{"compound": "HfNb3Al2C2", "space_group": "P3m1, No. 156", "method": "AM05", "density of electronic states g(E) within roughly 0.4 eV on either side of the Fermi level [states/eV per atom]": 0.349}
{"compound": "SnSiO4", "space_group": "C2221", "method": "PBEsol", "formation energy per atom [eV atom⁻¹]": -2.11}
{"compound": "ordered TiSi0.75Ge0.25", "space_group": "P2/m, No. 10", "method": "LDA", "density of electronic states g(E) within roughly 0.4 eV on either side of the Fermi level [states/eV per atom]": 0.583}
{"compound": "Cu", "space_group": "Fm-3m, No. 225", "system": "(1 1 1) face, 12.3 Å slab", "method": "PBEsol", "mean nearest-neighbour (NN) spacing [Å]": 2.513, "slab thickness d between the centres of the outermost atoms [Å]": 10.27, "smallest interatomic separation [Å]": 2.512}